| formula | space group | functional | remark | top zone-centre optical mode [cm^-1] |
|---|---|---|---|---|
| cubic ScAg$_{4}$Al | F-43m | r2SCAN | without LO-TO splitting | 284 |